Simulation summary

RPBE//rev-vdW-DF2 predicts that the reaction N(CH3)3* + O* → CH3N(CH2)CH3* + OH* on Mo(110) has a reaction barrier referenced to the separately adsorbed reactants of 1.59 eV.
rev-vdW-DF2 predicts that the elementary step CH<sub>2</sub>CHCHCHO* + O* → CH<sub>2</sub>CHCHCO* + OH* on Ru(0001) (remark: this method missed its lab check) has a reaction barrier referenced to the separately adsorbed reactants of 1.42 eV.